Simulation summary

## BaAuZn3 (I4mm)
r²SCAN results
remark: metallic, and in good metals electrons carry most of the heat
K/G: 4.80
longitudinal speed of sound: 3.01 km/s
shear wave velocity: 1.21 km/s
mean sound speed: 1.37 km/s
Debye temperature TD: 146 K
glass limit of κ_lat: 0.38 W/(m·K)

## Ag1 Rh1 Zn6 (Pmm2)
r²SCAN results
remark: metallic, and in good metals electrons carry most of the heat
K/G: 2.76
longitudinal speed of sound: 4.53 km/s
shear wave velocity: 2.24 km/s
mean sound speed: 2.51 km/s
Debye temperature TD: 310 K
glass limit of κ_lat: 0.86 W/(m·K)

## Bi1 Sb1 Sc2 Ti2 (I4mm)
r²SCAN results
remark: metallic, and in good metals electrons carry most of the heat
K/G: 1.78
longitudinal speed of sound: 4.60 km/s
shear wave velocity: 2.61 km/s
mean sound speed: 2.90 km/s
Debye temperature TD: 308 K
glass limit of κ_lat: 0.70 W/(m·K)

## SrCuIrO6 (C2)
r²SCAN results
K/G: 2.60
longitudinal speed of sound: 4.70 km/s
shear wave velocity: 2.37 km/s
mean sound speed: 2.66 km/s
Debye temperature TD: 332 K
glass limit of κ_lat: 0.92 W/(m·K)